First-principles data

BaSrIn2Sb2 [P-3m1] by PET-MAD-S 1.6 (machine-learned potential) -> minimum optical phonon frequency ω_min at the Γ point (imaginary modes negative) 56.94 cm-1
SiSn [F-43m], +1.5% biaxial strain in the (111) plane by PET-OMat-S (machine-learned potential) -> minimum optical phonon frequency ω_min at the Γ point (imaginary modes negative) 324.7 cm-1
Ni2AgAl3 [P3m1] by MACE-MPA-0 (machine-learned potential) -> minimum optical phonon frequency ω_min at the Γ point (imaginary modes negative) 52.91 cm-1
CrTi2HfN4 [Cmmm] by PET-OMat-S (machine-learned potential) -> minimum optical phonon frequency ω_min at the Γ point (imaginary modes negative) 98.75 cm-1
Ti4CrAlN2 [P-6m2] by MACE-MPA-0 (machine-learned potential) -> minimum optical phonon frequency ω_min at the Γ point (imaginary modes negative) 85.24 cm-1
C5H5N3O [P-1], pressure: 4 GPa by r2SCAN+D3(BJ) -> minimum optical phonon frequency ω_min at the Γ point (imaginary modes negative) 63.43 cm-1
VSi4C4Sn [Cm] by SevenNet-0 (machine-learned potential) -> minimum optical phonon frequency ω_min at the Γ point (imaginary modes negative) 100.8 cm-1
CsRbMnF5 [Pmmm] by SevenNet-l3i5 (machine-learned potential) -> minimum optical phonon frequency ω_min at the Γ point (imaginary modes negative) 43.89 cm-1